Simulation summary

crystal & system & functional & remark & minimum principal value of the onsite force-constant tensor Φii of the cobalt atom [eV/Å²] & Co self-force constant in the principal direction of intermediate stiffness [eV/Å²] & largest eigenvalue of the on-site force-constant matrix of Co [eV/Å²] \\
\hline
zinc-blende Ge0.5Si0.5 & Co replacing Ge, ordered model, neutral, 1 unpaired electron & HSE & rough, as its electronic state depends on the k-points & 9.7 & 9.7 & 12.5 \\